First-principles data

Li3PS4 (I-42m, no. 121), -2% uniaxial strain along [110] | RPBE+D3 (remark: doubtful) | electron effective mass 1.15 m0
MnCdPI (P3m1, no. 156) | PET-OMat-S (machine-learned potential) | bulk modulus B0 39 GPa
BaPbF4 (P4/nmm, no. 129) | SevenNet-0+D3(BJ) (machine-learned potential) | formation enthalpy -3.1 eV/atom
Fe3Co2Mn (P-3m1), +0.5% biaxial strain in the (0001) plane | PET-OMat-S (machine-learned potential) | volume per atom 11 Å3/atom
magnetite (Fe3O4) | PBEsol (remark: doubtful) | DOS within ~0.4 eV of EF 0.497 states/eV per atom | highest spin moment of any atom 3.480 Bohr magnetons [experimental value: ordered moment 3.82 μB (for Fe, A site, polarized neutron diffraction)]
TiW2NbSi4 (Pmm2, no. 25), -1% uniaxial strain along [010] | rev-vdW-DF2 | calculated electronic band gap 0.0 eV
InBN2 (R3m, no. 160) | PBEsol | electron effective mass 0.15 m0
ordered Sn0.5Ge0.5Sb2Te4, 2D sheet, +2% uniaxial strain along a shortest lattice vector, other dimensions held | HSE03 | calculated electronic band gap 0.6 eV